According to GGA-PBE, Ag3Au in P4/mmm (remark: doubtful: it includes the strain energy of another functional's geometry) has a formation enthalpy of -0.01 eV/atom.